Simulation summary

(101) surface of α-cristobalite SiO<sub>2</sub> with 4.9 Q³ silanols/nm², band of the bend of CH bonded to two C and Hf (mixed with the C-C stretch of CH bonded to two C and Hf; the 4th highest in wavenumber of 6 such; 2 modes per cell) at the reacting site after the step O-H* + HfCp(NMe2)3 → O-Hf(C5H5)(NMe2)2* + HNMe2, 1.6 nm² supercell by rev-vdW-DF2 (remark: not checked against measurements; the product may have lower forms) => surface-normal component of the infrared intensity per cell 0.3 km/mol
aqueous conversion of [TiO(OH)3]⁻ (tetrahedral, singlet) to [Ti(OH)5]⁻ (trigonal bipyramidal, singlet), H₂O(l) used to balance the equation by LC-ωPBE-D3(BJ)/SMD//B3LYP-D4 with no outer waters (remark: not checked against measurements) => standard free energy change ΔG° at 25 °C 31.3 kJ/mol
Si-terminated fluorite CoSi2(111) / about 5 Å of melt-quenched TaN / Si-terminated fluorite CoSi2(111) junction, minimum energy among 3 small samples, stack listed from the bottom, parallel close-packed rows, electrodes aligned with each other by DFT (r2SCAN) (remark: a learned potential made the glass; the film has reacted with the leads) => mean net Bader charge on interlayer N -1.78 e, mean net Bader charge on interlayer Ta 1.78 e
gas-phase dissociative ionization e⁻ + GaMe2(NMe2) → GaMe2 + NMe2⁺ + 2 e⁻ by r2SCAN-D4//ωB97X-D3(BJ) (remark: not checked against measurements; a ground state's spin is unsure; the ion is taken intact, though it has a lower isomer) => thermochemical reaction threshold ΔE(0 K) 11.79 eV
aqueous conversion of [AgCl(H2O)2] (distorted T-shaped, singlet) to [AgCl(H2O)] (linear, singlet), H₂O(l) used to balance the equation by ωB97M-V/SMD//B3LYP-D4 with no outer waters (remark: not checked against measurements) => standard free energy change ΔG° at 25 °C -3.3 kJ/mol
adsorption of SiH<sub>3</sub>(NiPr<sub>2</sub>) on Ta-terminated θ-TaN(0001) (bare), molecular adsorption, coverage 1.12 nm⁻² by r2SCAN+rVV10 (remark: the surface is metastable, as it has a lower form; at best metastable, as a reacted form is lower in r2SCAN+rVV10) => shortest bond from adsorbate Si to surface Ta 2.58 Å, shortest bond from adsorbate N to surface Ta 2.37 Å, shortest bond from adsorbate H to surface Ta 1.86 Å, largest change in Si-H bond length on adsorption 0.227 Å, largest change in Si-N bond length on adsorption 0.166 Å, largest change in C-N bond length on adsorption 0.050 Å
gaseous B2H6, name: diborane by B2GP-PLYP-D3(BJ)//ωB97X-D3(BJ) (remark: not checked against measurements; the ion is at best metastable) => adiabatic electron affinity EA_ad (anion undergoes rearrangement) -0.20 eV, vertical detachment energy of the rearranged negative ion 2.78 eV
amorphous Si<sub>28</sub>B<sub>24</sub>N<sub>54</sub>C<sub>8</sub>H<sub>10</sub> cell representing SiBCN with 8 at.% H, reaction B-C + H2O → B-OH + H-C of one molecule with one B-C bond, at one representative 1.55 Å B–C bond, attacked B coordinated by 2 N and 1 C, leaving C by 2 B and 2 Si at 99°, 111° and 118° to that bond by r2SCAN+rVV10 (remark: barely checked against measurements; the glass is a bond-switching model; this glass's gap and easiest reactions may be those of defects; probably about 0.2 eV too low, to judge by coupled cluster on molecules) => barrier height ΔE‡ relative to the infinitely separated molecule and glass 1.38 eV, energy barrier relative to the most stable pre-reaction complex at the bond 2.05 eV
bare W(110), bis(ethylcyclopentadienyl)ruthenium adsorbed on a full inhibitor layer of butanethiol (bound by BuSH → C4H9* + S* + ½ H2; 2.7 per nm²), less one molecule per cell,, 1.48 nm² cell by transition-state theory on optB88-vdW//r2SCAN+rVV10 (remark: not checked against measurements; with estimated vibrations) => Arrhenius activation energy for molecular desorption (250 °C) 1.88 eV, log10 k<sub>des</sub> (k<sub>des</sub> in s⁻¹) for desorption of the intact molecule at 150 °C -3.7, log10 k<sub>des</sub> (k<sub>des</sub> in s⁻¹) for desorption of the intact molecule at 250 °C 0.6, log10 k<sub>des</sub> (k<sub>des</sub> in s⁻¹) for desorption of the intact molecule at 350 °C 3.5
SiCl<sub>2</sub>/Cu(111), clean surface, molecular adsorption, coverage 1.14 nm⁻² by vdW-DF2 (remark: the same calculation in r2SCAN+rVV10 missed its lab check; at best metastable, as a reacted form is lower in r2SCAN+rVV10) => adsorption energy (negative if bound) -1.11 eV
NiSi(010) (clean surface, Pnma indexing, b = shortest axis), surface Ni atom (bonded to 4 Si, and to Cl of the adsorbate; 0.2 Å above the adsorbate-free surface's top heavy atom) beside intact adsorbed SiH3Cl, at a coverage of 0.89/nm² by RPBE ΔSCF on r2SCAN+rVV10 geometries (remark: its lab check passed, but had no case like this; the thin slab distorts; the surface is metastable, as it has a lower form; partly dissociated, with a bond stretched by over 18%; at best metastable, as a reacted form is lower) => Ni 2p3/2 BE shift from the substrate signal -0.80 eV
Cl substituting for one Ru atom at a depth of 0.3 Å in Ru(10-11), Cl displaced from the lattice site after relaxation by BEEF-vdW on rescaled rev-vdW-DF2 geometries (remark: the same calculation in rev-vdW-DF2 missed its lab check on pure metals) => substitutional formation energy E<sub>f</sub> (μ_Cl from gaseous HCl minus 1/2 H<sub>2</sub>, μ_Ru from bulk solid Ru) -0.37 eV, E<sub>segr</sub> from a like site at 4.4 Å depth to this site (negative if exothermic) -4.88 eV
monoclinic HfO<sub>2</sub> (space group P2<sub>1</sub>/c), B<sub>i</sub> defect, charge +2, spin 1/2, about C1 symmetry, nucleus: Hf with 7 O at 2.01 to 2.32 Å, 4.5 Å from the atom with the most spin by DD-PBE0 on HSE06 geometries (remark: this charge is never the stable one; the isotropic part lacks core polarization) => Hf-177 isotropic HFCC 25.3 MHz, b(¹⁷⁷Hf) in A∥ = a + 2b 1.09 MHz
gaseous TiCl(OH)3, name: chlorotrihydroxotitanium by ωB97M-V//ωB97X-D3(BJ) (remark: not checked against measurements) => ionisation energy (vertical) 11.09 eV, adiabatic ionization potential 10.50 eV, E(neutral) − E(anion) with both at the neutral equilibrium geometry 0.19 eV, EA_adiab 1.28 eV, negative-ion vertical detachment energy 2.09 eV
adsorbate-free Mo (110) facet, N atom (bonded to 2 C and Ti, and to Mo of the surface; one of 3 alike) of intact adsorbed Ti(NMe2)4, at a coverage of 0.89/nm² by r2SCAN+rVV10 => shortest N–C bond 1.46 Å, max. N-C bond distance 1.47 Å, length of the N–Ti bond 2.07 Å, bond length between adsorbate N and surface Mo 2.25 Å, height relative to the topmost heavy atom of the surface before adsorption 2.4 Å
wurtzite InN (space group P63mc), Cr on In's site by r2SCAN with HSE06 band edges (remark: an unsure finite-size correction; less sure for a partly filled d or f shell; a charge may not be stable; this method missed its lab check) => (+3/+2) thermodynamic transition level above the valence band edge 0.43 eV, (+3/+2) thermodynamic transition level below the conduction band edge 0.25 eV, (+2/+1) thermodynamic transition level above the valence band edge 0.49 eV, (+2/+1) thermodynamic transition level below the conduction band edge 0.19 eV
Co-Al compound CoAl (space group Pm-3m), free-standing 2.4 nm thick (110) film, 12-atomic-layer-thick film by RPBE on rescaled PBEsol geometries => Fermi-level DOS per atom 0.410 states/(eV atom)
gaseous Cu(acac)(NH3)⁻, doublet, in loosely held pieces, anion of: (acetylacetonato)(ammine)copper by ωB97X-D3(BJ) (remark: the ion is at best metastable) => zero-point energy correction 4.007 eV
gas-phase reaction WO(NH2)4 → WO(NH2)3 + NH2 by ωB97M(2)//PBE0-D3(BJ) (remark: not checked against measurements) => bond dissociation enthalpy at 298 K 298.0 kJ/mol
zinc-blende Si<sub>0.5</sub>Ge<sub>0.5</sub> (space group F-43m), H<sub>i</sub>–B<sub>Ge</sub> center, an ordered alloy, charge 0, C3v symmetry, local vibrational mode: the 2nd highest of 6, 2-fold degenerate by DFT (r2SCAN) => harmonic vibrational frequency shift on substituting ¹⁰B for the defect's ¹¹B 24.9 cm⁻¹
the reaction CH3C(CH2)N* → CH3CCH2* + N* on Al-terminated θ-CuAl2(001) by rev-vdW-DF2 (remark: not checked against measurements) => reaction energy for separately adsorbed reactants and products -0.44 eV
a-Ga-Zn-O (cation ratio Ga:Zn = 2:1), Ga atom (bonded to 4 O; 3.70 Å from the defect) at an O vacancy holding one H (charge -1; as H on metal; the missing O was bonded to 2 Ga and 1 Zn; nearest metals Ga at 1.3 Å, Ga at 2.0 Å, Zn at 2.1 Å, Ga at 3.1 Å and Ga at 3.3 Å) by LAK on r2SCAN geometries (remark: such values missed their lab check; a learned potential made the glass; metals trap two of the electrons, and in HSE06 such forms are almost never as stable as charge +1; the sign means little, as η is near 1) => NQCC C_Q for Ga-71 21.8 MHz
In-Ga-Zn oxide (amorphous, 2:2:1 metal atomic ratio), Ga atom (bonded to 5 O at 1.84 to 2.05 Å), non-defective cell, melt-quench realization 7 by HSE06 on r2SCAN geometries (remark: such values missed their lab check; a learned potential made the glass) => NQCC C_Q for Ga-71 -8.1 MHz
ionizing electron–BH<sub>3</sub>(NH<sub>3</sub>) collision producing BH<sub>3</sub> + NH<sub>3</sub>⁺ + 2e in the gas phase by PBE0-D3(BJ)//ωB97X-D3(BJ) (remark: not checked against measurements) => thermochemical reaction threshold ΔE(0 K) 11.30 eV